Simulation summary

- rhombohedral Mg<sub>4</sub>Ag<sub>3</sub>Sn (R-3m, no. 166), neutral Sn-site vacancy (VSn), 32-site supercell, all Δμ = 0 relative to the elemental phases: PBEsol formation enthalpy 0.61 eV
- Cd4SeSPo2 (I-4): PET-MAD-S 1.6 (machine-learned potential) Hill shear modulus 13.12 GPa, Hill-averaged Young's modulus 35.72 GPa, highest Γ-point phonon frequency of the simulation cell 244.1 1/cm, E<sub>mix</sub> (ref. Cd<sub>2</sub>SPo and Cd<sub>2</sub>SePo, both I-42d) 0.260 meV/atom, Poisson's ratio (Voigt–Reuss–Hill average) 0.361, longitudinal wave velocity of the polycrystalline aggregate 3.092 km/s